DFT results

## CsNa3Th2F12 [R3], metal: Na
r2SCAN results
reduction limit against Na: 0.22 V
capacity for Na of the first step of reduction: 120 mAh/g
oxidation limit against Na: 6.02 V
capacity for Na of the first step of oxidation: 27 mAh/g